Computed values

With PBEsol, we obtain for Ba<sub>3</sub>SrPb<sub>2</sub>O<sub>8</sub> (space group Amm2) a volume of 17.1 A^3/atom.
Calculations on Au<sub>6</sub>InSb (space group Pmm2) with MS0 (remark: doubtful: it includes the strain energy of another functional's geometry) yield an enthalpy of formation of -0.06 eV/atom.